Calculated properties

ωB97M-V//ωB97X-D3(BJ) gives the gas-phase oxidative addition of SiH2Cl2 to the acetylacetonate complex Rh(C2H4)2(acac), yielding RhH(SiHCl2)(C2H4)2(acac) (acac: acetylacetonate) (remark: this method missed its lab check on activation energies) an activation enthalpy at 298 K (from separated reactants, singlet path) of 8.7 kJ/mol.
harmonic transition-state theory on RPBE//rev-vdW-DF2 gives the reaction Ir(cyclo[C(CH2)CHCHCHCH])(cod)* → Ir(cod)* + cyclo[C(CH2)CHCHCHCH]* on Ir(100) (cod: 1,5-cyclooctadiene) (remark: an adsorbate's ring lies on the surface, and has nearly left its metal) a log10 of the forward rate constant in s⁻¹ (200 °C) of 11.5, a log10 of the forward rate constant in s⁻¹ (300 °C) of 11.9 and a log10 of the forward rate constant in s⁻¹ (400 °C) of 12.3.
PBEsol on HSE06 geometries predicts that an iridium interstitial defect (Ir(i)) in wurtzite gallium nitride (space group P6_3mc) (charge 0, spin 1/2, about Cs symmetry, nucleus: Ga with 4 N at 1.88 to 1.96 Å, 3.63 Å from the atom with the most spin, mean of 2 alike) (remark: the isotropic part lacks core polarization) has an isotropic ⁶⁹Ga hyperfine coupling a of 15.4 MHz and an axial ⁶⁹Ga hyperfine coupling b (A∥ = a + 2b) of 3.68 MHz.
RPBE//rev-vdW-DF2 gives the reaction Ni(iPr-amd)2(g) + 4 SiH3Cl(g) → NiSi2(s) + 2 CH3CH(CH3)NCHCH3(g) + 2 SiCl2(g) + 2 CH3CN(g) + C2H2(g) + 8 H2(g) (iPr-amd: N,N'-diisopropylacetamidinate) (remark: this method missed its lab check, putting depositions too far uphill) an electronic reaction energy of 5.06 eV, a reaction free energy with each gas at 1 bar (200 °C) of -2.85 eV, a reaction free energy with each gas at 1 bar (300 °C) of -4.26 eV and a reaction free energy with each gas at 1 bar (400 °C) of -5.68 eV.
r²SCAN on HSE06 geometries gives S on O's site next to Si on Hf's site in monoclinic HfO2 (space group P21/c) (charge +1, spin 1/2, on the O site with 4 Hf at a mean 2.20 Å, about C1 symmetry, nucleus: O with 3 Hf at 2.04 to 2.18 Å, 2.74 Å from the atom with the most spin) (remark: this charge is never the stable one) a quadrupole coupling eQVzz/h of ¹⁷O of 1.07 MHz and a net spin on the atom (in its Voronoi cell) of 0.013 electrons.
rev-vdW-DF2 gives the transition state for diffusion of H into the Si-terminated ZrSi2(021) surface (axes c < a < b, 1.6 H atoms/nm², between its most stable site up to 2.58 Å deep and that 2.58 to 5.16 Å deep) a vibrational frequency of H in the fixed host (lower of two modes across the path) of 961 cm⁻¹ and a vibrational frequency of H in the fixed host (higher of two modes across the path) of 1463 cm⁻¹.
LDA gives monoclinic P21/c Hf0.5Zr0.5O2 with 6.25% cation-site K doping and 4.69% of O sites vacant for charge compensation (0 GPa, Hf15Zr15K2O61 quasirandom supercell, single configuration) (remark: not checked against measurements; a more distorted form of the stress-free polar phase is lower) an energy relative to the polar Pca21 phase of -29.6 meV per formula unit.
RPBE gives a single Au atom adsorbed on Mo(110) precovered with a (2×1) half monolayer of O in threefold hollows (unreacted on the surface) (remark: the same calculation in r2SCAN+rVV10 missed its lab check) a binding energy against the free atom (positive if bound) of 2.22 eV.
rev-vdW-DF2 predicts that *N2O → *NO + *N on CH3*-precovered Ru(0001), 5.9 CH3* nm⁻² (1.02 nm² surface supercell) (remark: this method missed its lab check on clean surfaces' barriers) has an activation barrier from the adsorbed reactant of 0.22 eV, a reverse activation barrier from the separately adsorbed products of 2.28 eV, an energy of the transition state relative to the gas-phase reactant of -0.91 eV and an energy of the transition state less that on the clean surface, both relative to the gas of 0.27 eV.
HSE06 predicts that a lanthanum–calcium defect pair (La(Al)–Ca(Al)) in alpha-alumina (space group R-3c) (charge 0, spin 1/2, about C1 symmetry, nucleus: O with 3 Al at 1.86 to 1.96 Å and 1 Ca at 2.47 Å, with the most spin) has a net p spin on the atom (in its PAW sphere) of 0.409 electrons.
r²SCAN predicts that an ordered alloy with tungsten at a site fraction x = 1/8 on the titanium sublattice of TiN (titanium nitride) (space group Fm-3m) (neutral Ti7WN8 cell of symmetry Fm-3m, in tension along [100], other stresses relaxed) has a distance between the Ti-N neighbours that the load stretches most (at 0% tensile strain) of 2.097 Å, a distance between the Ti-N neighbours that the load stretches most (at 1% tensile strain) of 2.122 Å, a distance between the Ti-N neighbours that the load stretches most (at 2.5% tensile strain) of 2.159 Å, a distance between the Ti-N neighbours that the load stretches most (at 5% tensile strain) of 2.220 Å, a distance between the Ti-N neighbours that the load stretches most (at 7.5% tensile strain) of 2.283 Å and a distance between the Ti-N neighbours that the load stretches most (at 10% tensile strain) of 2.350 Å.
ωB97X-D3(BJ) gives the ligand redistribution HfH3I(g) + SiH4(g) → HfH4(g) + SiH3I(g) a Hf-H distance (new bond in the first product) of 1.85 Å, a Hf-H Mayer bond order (new bond in the first product) of 0.96, a Hirshfeld charge on the Hf in the first product of 0.76 e, a Si-I distance (new bond in the second product) of 2.42 Å, a Si-I Mayer bond order (new bond in the second product) of 1.14 and a Hirshfeld charge on the Si in the second product of 0.28 e.
HSE06 gives a zinc–nitrogen defect pair (Zn(Ga)–N(O)) in β-gallium oxide (charge +3, spin 1/2, on the Ga site with 4 O at a mean 1.84 Å and the O site with 3 Ga at a mean 1.91 Å, about Cs symmetry, nucleus: O with 1 Zn at 1.92 Å and 3 Ga at 1.94 to 2.00 Å, 2.6 Å from the atom with the most spin) an isotropic ¹⁷O hyperfine coupling a of -1.97 MHz, an axial ¹⁷O hyperfine coupling b (A∥ = a + 2b) of -4.15 MHz, a quadrupole coupling eQVzz/h of ¹⁷O of -1.58 MHz, a field-gradient asymmetry η of 0.51, a net spin on the atom (in its Voronoi cell) of 0.022 electrons and a net p spin on the atom (in its PAW sphere) of 0.019 electrons.
r²SCAN gives the sulfur–vacancy pair (V(C)–S(C)) in C (carbon) (space group Fd-3m) (M_tot = 0 μ_B at q = 0, M_tot = 1 μ_B at q = -1) a mass-weighted displacement ΔQ between the charge states (0/-1) of 0.45 amu^½ Å and a largest displacement of an atom between the charge states (0/-1) of 0.04 Å.
PBE0-D3(BJ)/SMD//B3LYP-D4 gives the aqueous oxidation of the Si-H bond of SiH(SiH3)F-H (a cluster model of silicon) by H2O2 (3 further explicit waters, etchant at 1 mol/L, multistep oxidation) (remark: this method missed its lab check; in ωB97M-V/SMD it lies below a neighboring minimum, so is no barrier from that side) a Gibbs energy of the first transition state relative to the separated reactants (Si-O forms and H transfer, 25 °C) of 31.4 kJ/mol.
RPBE on rescaled r²SCAN geometries gives the bound B–vacancy pair, with the vacancy on the V site, in V2AlC (vanadium aluminum carbide) (space group P6_3/mmc) (remark: not checked against measurements) a log10 of the vacancies per host atom needed to trap half of the B (100 °C) of -25.0, a log10 of the vacancies per host atom needed to trap half of the B (400 °C) of -13.8 and a log10 of the vacancies per host atom needed to trap half of the B (800 °C) of -8.6.
transition-state theory on HSE06-D3(BJ)//r²SCAN+rVV10 gives the reaction O-Zr(C5H5)(NMe2)2* + H2O → O-Zr(C5H5)(NMe2)(OH)* + HNMe2 (co-reactant's ligand exchange; following O-H* + ZrCp(NMe2)3 → O-Zr(C5H5)(NMe2)2* + HNMe2; the grafted Zr is bonded to two O and one OH of the surface) on hydroxylated m-ZrO2(001) with 7.5 bridging OH per nm² (1.07 nm² surface cell) (remark: r2SCAN+rVV10 missed its lab check on barriers; a higher saddle may lie on the way; the barrier may be largely the molecule's release from another site) a log10 of the rate of crossing the barrier in s⁻¹ (from the gas at 1 Torr, per free site, 100 °C) of 0.9, a log10 of the rate of crossing the barrier in s⁻¹ (from the gas at 1 Torr, per free site, 200 °C) of 1.1, a log10 of the rate of crossing the barrier in s⁻¹ (from the gas at 1 Torr, per free site, 300 °C) of 1.3, a log10 of the rate of crossing the barrier in s⁻¹ (from the gas at 1 Torr, per free site, 400 °C) of 1.4, a log10 of the rate constant of crossing the barrier in s⁻¹ (from the adsorbed state, 100 °C) of 1.6 and a log10 of the rate constant of crossing the barrier in s⁻¹ (from the adsorbed state, 200 °C) of 3.9.
PBEsol on HSE06 geometries predicts that an As dangling bond (backed by one Al, one Ga and one In) with added OH (charge 0; 0.6 Å into the In0.5Ga0.5As from the interface; nearest its centre are O at 0.6 Å, H at 1.1 Å and As at 1.5 Å) in a stack of Al2O3 on arsenic-terminated (001) In0.5Ga0.5As (remark: atoms' shifts narrowly missed their lab check; one small model of the interface; the alloy is an ordered stand-in) has an initial-state Al 2p binding-energy shift caused by the defect (one atom 4.5 Å from the defect's centre) of 0.03 eV.
r²SCAN predicts that a Ga atom (bonded to 4 O; 3.66 Å from the defect) at an O vacancy holding one H (charge +1; as H on metal; the missing O was bonded to 3 Ga; nearest metals Ga at 1.7 Å, Ga at 2.0 Å, Ga at 2.3 Å, Ga at 3.3 Å and In at 3.5 Å) in amorphous indium gallium oxide with an atomic In:Ga ratio of 1:1 (remark: such values missed their lab check; a learned potential made the glass) has a quadrupole coupling C_Q of ⁷¹Ga of 13.0 MHz and a field-gradient asymmetry η of 0.85.
HSE06 on r²SCAN geometries gives an O atom (bonded to 3 Ga and 1 Zn; to 2 Ga and 1 Zn without the defect; 2.95 Å from the defect) at interstitial H (charge -1; as a hydroxyl; nearest metals Zn at 2.2 Å, Zn at 2.4 Å, Ga at 2.5 Å, Ga at 3.0 Å and Ga at 3.0 Å) in amorphous Ga-Zn oxide (Ga:Zn = 1:1) (remark: such values missed their lab check; a learned potential made the glass; metals trap two of the electrons; includes a lasting rearrangement of the glass) a quadrupole coupling C_Q of ¹⁷O of -3.17 MHz.
CCSD(T)//ωB97X-D3(BJ) predicts that the formation of RhH(PH2)Cl(CO)2 from RhCl(CO)2 and PH3 by gas-phase oxidative addition (remark: the same calculation in ωB97M-V missed its lab check on transition metals' reaction enthalpies; a species has a lower, rearranged form; the bond is only partly broken in the product) has a reaction enthalpy at 298 K of -56.0 kJ/mol.
r²SCAN+rVV10 predicts that an N atom (bonded to C and N) of intact adsorbed 1,2,4-triazole on amorphous SiO2 with 4.1 F per nm² (coverage 0.69 per nm²) (remark: one small patch, and a learned potential made the glass; the surface is metastable, as it has a lower form) has a bond length N-C of 1.31 Å, a bond length N-N of 1.35 Å and a height above the adsorbate-free surface's top heavy atom of 2.2 Å.
r²SCAN+rVV10//rev-vdW-DF2 gives the elementary step *Al(CH3CH(CH2)CH3)2F → *Al(CH3CH(CH2)CH3)F + *CH3CH(CH2)CH3 over the Al-terminated NiAl (100) facet (remark: this method puts whole depositions too far uphill) a reaction energy (each species adsorbed separately) of -0.40 eV.
r²SCAN predicts that Cu interstitial at the Ga-core Lomer dislocation in GaAs (gallium arsenide) (space group F-43m) (Burgers vector 1/2⟨110⟩, line along ⟨110⟩, glide plane (001), core structure: 5/7 ring, one defect per 16.0 Å of line) (remark: this method missed its lab check in Si; includes the potential of a charged line, which depends on the cell; the crystal between the cell's cores is strongly sheared) has a binding energy to the dislocation (positive if they attract, Fermi level 0.24 eV above the valence band) of 0.88 eV and a binding energy to the dislocation (positive if they attract, Fermi level 0.37 eV above the valence band) of 0.88 eV.
harmonic transition-state theory on RPBE//rev-vdW-DF2 predicts that the reaction Sc(Me-amd)Cp2* → ScCp2* + Me-amd* on Al/Sc-terminated Al3Sc(111) precovered with 6.9 H per nm² (2.03 nm² cell, Me-amd: N,N'-dimethylacetamidinate) (remark: the search may have missed a lower arrangement of the layer; only an estimate, as no saddle converged; may be too fast, as any rise to the separated fragments isn't counted; further bonds break past the saddle; the reactant is unbound in this method, so this means little) has a log10 of the forward rate constant in s⁻¹ (200 °C) of -9.3, a log10 of the forward rate constant in s⁻¹ (300 °C) of -5.8 and a log10 of the forward rate constant in s⁻¹ (400 °C) of -3.4.
PBEsol on HSE06 geometries predicts that a gallium–gallium defect pair (Ga(Si)–Ga(Si)) in zinc-blende SiGe (an ordered alloy, charge -1, spin 1/2, about C2v symmetry, nucleus: Si with 4 Ge at 2.39 to 2.41 Å, 4.58 Å from the atom with the most spin, mean of 4 alike) (remark: the cell is far too small for this state) has a net spin on the atom (in its Voronoi cell) of 0.005 electrons.
PW6B95-D3(BJ)//ωB97X-D3(BJ) gives the gas-phase protolytic release of MeCpH from MeCpPtMe3 by PH3, leaving Pt(CH3)3(PH2) (MeCpH: 1-methylcyclopentadiene) (remark: the same calculation in ωB97M-V missed its lab check on activation energies) an activation enthalpy at 298 K (from separated reactants, singlet path) of 86.9 kJ/mol.
rev-vdW-DF2 predicts that the reaction (CH3)3CNH2* → CH3C(CH2)(CH3)NH2* + H* on Rh(111) precovered with 7.9 CO per nm² (1.01 nm² cell) has a C-H distance in the transition state (breaking bond) of 1.59 Å, a magnitude of the transition state's imaginary frequency (rigid slab) of 911 cm-1, a net Bader charge on the adsorbate in the transition state of 0.37 e and a zero-point correction to the forward barrier of -0.14 eV.
PBEsol ΔSCF on r²SCAN+rVV10 geometries predicts that a C atom (bonded to 2 H, N and C; C-N 1.45 Å, C-C 1.53 Å; one of 3 alike) of intact adsorbed Hf(NEtMe)4 on bare (10-10) face of AlN (θ = 0.59 nm⁻²) (remark: not checked against measurements; partly dissociated, with a bond stretched by over 18%; at best metastable, as a reacted form is lower) has a core-level C 1s binding-energy shift (relative to C bonded to 2 H, N and C in gaseous Hf(NEtMe)4) of 0.18 eV.
r²SCAN gives silicon at the hafnium position (Si(Hf)) in HfB2 (hafnium diboride) (space group P6/mmm) a Bader charge of Si of 0.88 e, a magnetic moment of Si of 0 μB, a relaxation volume of -1.9 Å³ and a shortest Si-B distance of 2.33 Å.
PBEsol (partly with r²SCAN force constants) + T-matrix and Boltzmann transport predicts that Ti on B's site in cubic BAs (space group F-43m) (charge -1, 2 unpaired electrons, Ti relaxed off the site, like an interstitial beside a vacancy, no free-carrier scattering, 1e20 defects/cm³) (remark: the same calculation in r2SCAN missed its lab check on dopants that give free carriers; leaves out scattering by the defect's spin or reorientation; from a small supercell, whose images affect the defect strongly; sensitive to a small gap between the defect's levels) has a mean phonon-defect scattering rate from the force-constant change alone (1.5 THz) of 1.1 ns⁻¹, a mean phonon-defect scattering rate from the force-constant change alone (2 THz) of 5.5 ns⁻¹, a mean phonon-defect scattering rate from the force-constant change alone (3 THz) of 180 ns⁻¹, a mean phonon-defect scattering rate from the force-constant change alone (4 THz) of 120 ns⁻¹, a mean phonon-defect scattering rate from the force-constant change alone (6 THz) of 160 ns⁻¹ and a mean phonon-defect scattering rate from the force-constant change alone (8 THz) of 100 ns⁻¹.
PBE0-D3(BJ)/SMD//B3LYP-D4 with 12 explicit outer waters predicts that the formation of neutral [Ca(C4H4O6)(H2O)5] from [Ca(C4H5O6)(H2O)7]⁺ in aqueous solution with release of H⁺ and 2 H2O (ligand, in any protonation state: L-tartrate) (remark: the same calculation in ωB97M-V/SMD missed its lab check; the method's mean absolute error on like measurements is 2.2 log units) has a pKa at 25 °C of -3.8.